At the PET-OMat-S (machine-learned potential) level, Cu2MnGeS4 (space group I-4) shows a mean atomic volume of 19.3 Å3/atom.